First-principles data

ScZnBi (#139) was studied in r²SCAN, where its density equals 7.567 g/cm^3, its mean NN distance equals 2.868 Å, its lattice parameter a equals 4.538 Å, its lattice parameter c equals 13.61 Å and its average of the 12 shortest interatomic distances from the Sc site equals 3.082 Å.

Within LDA, BaRh3Sn2 (P6/mmm) is found to have an electronic DOS in a window of about ±0.2 eV centered on the Fermi energy of 0.383 states/eV per atom.

Within PET-OMAD-S (machine-learned potential), B7As3Bi4 (R3m) is found to have a G_Hill of 64.64 GPa, a Young's modulus (Voigt–Reuss–Hill average) of 158.8 GPa, an elastic stiffness c11 of 190.8 GPa, an elastic stiffness c12 of 54.73 GPa, an elastic stiffness c13 of 40.53 GPa and an elastic stiffness c33 of 223.5 GPa.

Within r²SCAN, Mn5Rh (#123) is found to have a density of 6.848 g/cm^3, a mean NN distance of 2.675 Å, a lattice parameter a of 3.128 Å, a lattice parameter c of 9.357 Å and a d_avg (Mn site to first-shell neighbours) of 2.832 Å.

Within PET-MAD-S 1.6 (machine-learned potential), MoWPt4 (#12) is found to have an atomic volume of 15 Å³ per atom.

Within HSE06, MgVO3 (#63) (ε_biax = -1% in the (010) plane) is found to have a highest spin moment of any atom of 0.716 μB and a median energy of optical excitations of 9.915 eV.

Mg3CdZnSeTe4 (#8) was studied in r²SCAN, where its transverse elastic wave velocity in the polycrystal equals 1.885 km s⁻¹ and its elastic-constant Debye temperature T_D equals 199.3 K.

HfNbPt2S8 (#10) was studied in rev-vdW-DF2, where its electronic DOS in a window of about ±0.4 eV centered on the Fermi energy equals 0.384 states/eV per atom.

Mn16SnGe (C2/m) (+3.6% uniaxial strain along [010]) was studied in PBEsol, where its calculated E_gap equals 0.0 eV.

MnPd (#123) (ε_biax = +1% in the (001) plane) was studied in LDA (remark: not the ground state), where its net magnetic moment μ equals 2.1 Bohr magnetons per atom.

Within r²SCAN, Ti2HfZrRh12 (#139) is found to have an atomic volume of 15 Å³ per atom.

ZrMo2SiC4 (#156) (ε_biax = +0.5% in the (11-20) plane) was studied in r²SCAN, where its atomic volume equals 13 Å³ per atom.